Simulation summary

Compound; Space group; Theory; Remark; Difference between the lowest direct and fundamental band gaps (E_dir − Eg) in DD-r2SCANH [eV]
Al1 As1 Cd1 S1; R3m, No. 160; DD-r²SCANH with spin-orbit coupling; -; 0.00
Ag1 Er1 O8 W2; C2/m, No. 12; DD-r²SCANH; 4f levels left out; 0.02
CaZrV2O8; I-4m2; DD-r²SCANH with spin-orbit coupling; -; 0.00
Ba3 O4 P2 Se4; P-1, No. 2; DD-r²SCANH with spin-orbit coupling; -; 0.00
O19 Sc2 Zr8; P-4m2, No. 115; DD-r²SCANH with spin-orbit coupling; -; 0.13
Al2 O7 Si2; P2_1/c, No. 14; DD-r²SCANH; -; 0.04
In2 Mg1 Te4; I-4, No. 82; DD-r²SCANH with spin-orbit coupling; -; 0.00
Al(SO4)(OH); C2/c; DD-r²SCANH; -; 0.12